When TaRuCN in R3m is calculated with SCAN, the direction-averaged hole mass m_h (harmonic mean) is 0.090 mₑ.
We ran MACE-MPA-0 (machine-learned potential) on TaReMo2P4 in Pmm2 (remark: without LO-TO splitting) and found that its highest Γ-point phonon frequency is 325 1/cm.
We ran LDA on GaB3N2P2 in P3m1 and found that its calculated band gap E_g is 0.76 eV.
When a two-dimensional (2D) nanosheet of lead titanate is calculated with GGA-PBEsol, the electron affinity (EA) is 1.98 eV.